DFT results

| formula | symmetry | case | method | remark | result |
|---|---|---|---|---|---|
| monoclinic Ca2Pd2Sn3Pb | Cm | - | r2SCAN | - | volume 23.8 Å³/atom |
| orthorhombic Pb2ZrSnO6 | Pmm2 | - | r2SCAN+rVV10 | doubtful | hole mass (harmonic mean over directions) 0.989 m_e |
| cubic VMnFeGa | F-43m | +3.6% uniaxial strain along [111], other dimensions held | PET-OMat-S (machine-learned potential) | - | energy relative to the unstrained cell 15.39 meV/atom; uniaxial stress, positive in tension 10.90 GPa |
| monoclinic Ga2SeS | Cm | -3% uniaxial strain along [100] | LDA | - | theoretical smallest direct gap 1.497 eV |
| NiAlCl6 | C2/m | +1.5% biaxial strain in the (100) plane | HSE06 | - | largest spin moment on one atom 0.990 μB |
| trigonal Al6Se5S | P3m1 | at 1.5 GPa | TASK | - | hole mass (harmonic mean over directions) 0.556 m_e |
| trigonal Ba3SrFe2S9 | P3m1 | - | HSE06 | not the ground state | density of states within about 0.4 eV of the Fermi level 0.419 states/eV per atom; spin polarisation near the Fermi level -14.60 %; largest spin moment on one atom 3.440 μB |
| orthorhombic Ga5N2P2As | Imm2 | +1% uniaxial strain along [010] | r2SCAN | - | hole mass (harmonic mean over directions) 0.204 m_e; energy relative to the unstrained cell 0.852 meV/atom; uniaxial stress, positive in tension 1.680 GPa |
| Ca2LaNaSe4 | Cmmm | - | HSE12s | - | theoretical smallest direct gap 2.904 eV |
| Co6TiSi4 | P-6m2 | - | PBEsol | - | energy of formation -0.64 eV/atom |
| monoclinic Fe2Se3O12 | P2_1/c | - | CHGNet 0.3.0 (machine-learned potential) | not the ground state; without LO-TO splitting | top optical phonon 807 cm-1 |
| rhombohedral MgFeCl6 | R-3 | spins alternating (0001) planes | HSE06 | - | net moment 0.00 μB/atom |
| monoclinic C8H18N2O4 | C2/m | at 4 GPa | r2SCAN+D3(BJ) | doubtful | hole mass (harmonic mean over directions) 1.845 m_e |
| tetragonal TiNiCu2 | P4/nmm | - | MS1 | - | density of states within about 0.2 eV of the Fermi level 0.432 states/eV per atom |
| orthorhombic K2SiAsP | Ima2 | -1.6% uniaxial strain along [001] | HSE06 | - | theoretical smallest direct gap 2.357 eV; energy relative to the unstrained cell 0.734 meV/atom; uniaxial stress, positive in tension -0.501 GPa |
| Cr3Ir | Pm-3n | +1.5% biaxial strain in the (001) plane | mBEEF | - | density of states within about 0.2 eV of the Fermi level 1.409 states/eV per atom; energy relative to the unstrained cell 8.526 meV/atom; mean in-plane stress, positive in tension 7.542 GPa |